DFT results

GeHfO4 (P6_3mc) by HSE06@PBE => calculated band gap 6.27 eV
barium silver antimonide Ba2AgSb (Fm-3m), (110) surface, film 14.8 angstroms in thickness by PBE => calculated smallest direct gap 0.459 eV